DFT results

Al substituting for Si at the coincidence interface of Si-terminated NiSi2(111) with Ti-terminated TiN(111), substituting on the most open Si site, one solute atom per 0.88 nm², matched at 7:12 surface cells, rotated by 10.9°, TiN strained by -2.8% and -2.8% by r²SCAN (remark: not checked against measurements; an idealized interface, with no sites tried inside the TiN) => bulk-to-segregation-site energy difference for the solute, substitutional in bulk NiSi2 as reference (negative = exothermic segregation) 1.15 eV